Simulation summary

At the r²SCAN+rVV10//rev-vdW-DF2 level, the reaction CH3CH2OH* → CH3CH2O* + H* on Mo(110) precovered with 10.7 O per nm² (1.12 nm² cell) (remark: the same calculation in rev-vdW-DF2 missed its lab check on clean surfaces' barriers; the layer has a lower arrangement that the search missed; any barrier to entering the layer is left out) shows an apparent activation energy relative to the gas-phase reactant of -0.57 eV.
At the r²SCAN+rVV10//rev-vdW-DF2 level, the reaction SiH4* → SiH3* + H* on Si-terminated CoSi2(111) precovered with 9.9 Cl per nm² (1.12 nm² cell) (remark: the same calculation in rev-vdW-DF2 missed its lab check on clean surfaces' barriers; the layer has a lower arrangement that the search missed; the surface itself rearranges; the layer rearranges into a higher form than its reference, and a lower one may exist; may include a further rebuilding of the surface) shows an apparent activation energy relative to the gas-phase reactant of 1.82 eV.
At the RPBE//rev-vdW-DF2 level, the reaction H2* → 2 H* on Ru(10-15) precovered with 2.4 Me-amd per nm² (1.69 nm² cell, Me-amd: N,N'-dimethylacetamidinate) (remark: any barrier to entering the layer is left out) shows an apparent activation energy relative to the gas-phase reactant of 0.58 eV.
At the r²SCAN+rVV10//rev-vdW-DF2 level, CH₃CH₂OH* dissociation to CH₂CH₂OH* and H* on the Rh(111) surface with 1.9 preadsorbed EtCp ligands per nm² (in-plane cell area 1.57 nm²) (remark: the same calculation in rev-vdW-DF2 missed its lab check on clean surfaces' barriers; any barrier to entering the layer is left out; the slab's lower magnetic state isn't used) shows an apparent activation energy relative to the gas-phase reactant of 0.04 eV.